Q: What does r2SCAN with HSE06 band edges give for Eu on Zr's site in Zr5Ti7O24 (Pc) (site 2a at 0.78 0.25 0.72) (remark: further charges may be stable)?
A: The ZPL energy for hole capture by the -2 charge state is 3.62 eV, the lattice relaxation energy for hole capture by the -2 charge state is 0.41 eV, the mean phonon energy Eph for capture of a hole by the -2 charge state is 80 meV, the lower bound on the electron–phonon coupling strength (Huang–Rhys S) for hole capture at defect charge -2 is 5.1, the classical energy barrier for hole capture by multiphonon emission at charge -2 is 6.26 eV and the emission maximum assuming radiative hole capture by a center of charge -2 is 3.21 eV.